Simulation summary

r2SCAN meta-GGA run on ordered Cs0.5K0.5MgSb0.5As0.5 (Imm2) finished: conduction-band effective mass = 0.18 m_0
GGA-PBEsol run on La2Co5PtAl4 (Cmmm) finished: Hill-averaged Poisson ratio = 0.272, vL (polycrystal) = 5.455 km s⁻¹, transverse wave speed cT in a polycrystalline solid = 3.053 km s⁻¹, elastic-constant Debye temperature TD = 406.3 K